LaTh2As3Te in P2_12_12_1 | r²SCAN+rVV10 | net magnetization 0.00 μB per atom
Ir2Zn3Sn5 in P1 | r²SCAN | net magnetization 0.00 μB per atom
Fe4TlSb12 skutterudite | r²SCAN | E_form 0.04 eV per atom
ZrSn2O4 in I4/mmm | r²SCAN | shear modulus G 46 GPa | modulus of elasticity 110 GPa